tetragonal Li3ClF2 in No. 139 by r²SCAN → magnetic moment per atom 0.00 μB/atom
orthorhombic sodium tellurate (Na2TeO4) in No. 65 by r²SCAN → magnetic moment per atom 0.00 μB/atom
RaSrMg2Se4 in Cm by r2SCAN+rVV10 → magnetic moment per atom 0.00 μB/atom
ScIr2In in Fm-3m by GGA-PBEsol → magnetic moment per atom 0.00 μB/atom
orthorhombic Sc2WO6 in No. 18 by r²SCAN → magnetic moment per atom 0.00 μB/atom
tetragonal NaScTe2 in No. 141 by r²SCAN → magnetic moment per atom 0.00 μB/atom
cubic SrYIr4 in No. 216 by r²SCAN → magnetic moment per atom 0.00 μB/atom
tetragonal YNiC in No. 123 by r²SCAN → magnetic moment per atom 0.00 μB/atom